DFT results

| Compound | Symmetry | Case | Theory | Remark | Result |
|---|---|---|---|---|---|
| LiScO2 | R-3m | - | r2SCAN+D3(BJ) | - | hole mass (harmonic mean over directions) 1.171 m_e |
| BiInCl₆ | R-3 | - | r2SCAN | doubtful | hole mass (harmonic mean over directions) 1.594 m_e |
| Cd₅S₃Se₂ | Cm | - | r2SCAN | - | hole mass (harmonic mean over directions) 0.320 m_e |
| TiGeO₄ | Cm | - | PBEsol+U | doubtful | hole mass (harmonic mean over directions) 4.553 m_e |
| Cs₃AlF₆ | I4/mmm | - | TASK | - | hole mass (harmonic mean over directions) 4.255 m_e |
| GeTeF₆ | R-3 | - | r2SCAN | - | hole mass (harmonic mean over directions) 0.171 m_e |
| AgHgS | Ima2 | - | SCAN+rVV10 | - | hole mass (harmonic mean over directions) 1.079 m_e; median energy of the optical transitions 3.756 eV |
| C₂N₂Se | Cmce | - | r2SCAN+D3(BJ) | - | hole mass (harmonic mean over directions) 1.687 m_e |
| Cd₃STe₂ | Imm2 | biaxially strained by -3% in the (001) plane | WC | doubtful | hole mass (harmonic mean over directions) 0.146 m_e |
| ScNbO₄ | Cmmm | uniaxial [100] strain of -0.8% | HLE16 | - | hole mass (harmonic mean over directions) 2.665 m_e |
| Na₆Si₂O₇ | P2/c | biaxially strained by -1% in the (001) plane | r2SCAN | - | hole mass (harmonic mean over directions) 6.906 m_e |
| C18H10Cl2O2Se2 | P21/c | - | rVV10 | doubtful | hole mass (harmonic mean over directions) 1.725 m_e |
| C₁₂H₁₀CuN₁₂ | P-1 | biaxially strained by -0.75% in the (001) plane | rVV10 | doubtful | hole mass (harmonic mean over directions) 4.941 m_e |
| CdMnS₂ | Cm | - | PBEsol | doubtful | hole mass (harmonic mean over directions) 0.867 m_e |
| In2Al4P5Sb | P3m1 | - | SCAN | - | hole mass (harmonic mean over directions) 0.281 m_e |
| SrAlGeH | P3m1 | - | PBEsol | - | hole mass (harmonic mean over directions) 0.663 m_e |
| Li₂CdSiS₂Se₂ | Fmm2 | - | HSE06 | doubtful | hole mass (harmonic mean over directions) 0.962 m_e |
| BaSiH6 | Fm-3m | - | HSE06 | doubtful | hole mass (harmonic mean over directions) 0.715 m_e |
| COS | R3m | (10-10)-plane biaxial strain: +2%, cell clamped out of plane | r2SCAN+D3(BJ) | doubtful | hole mass (harmonic mean over directions) 3.706 m_e |
| BaTiO₃ | Amm2 | - | HISS+SOC | doubtful | hole mass (harmonic mean over directions) 1.287 m_e |
| MgScNO | Pbcm | at 6 GPa | r2SCAN | doubtful | hole mass (harmonic mean over directions) 0.508 m_e |
| Ba₄CdO₅ | I4/m | cell parameters taken from Ba₄SrO₅ | BLYP | doubtful | hole mass (harmonic mean over directions) 1.146 m_e |
| CaSbAsO₆ | P-31m | cell parameters taken from SrSbAsO₆ | mBJ | doubtful | hole mass (harmonic mean over directions) 6.346 m_e |
| KNbO3 | P4mm | +5.4% shear strain between [110] and [001] | WC | doubtful | hole mass (harmonic mean over directions) 1.507 m_e |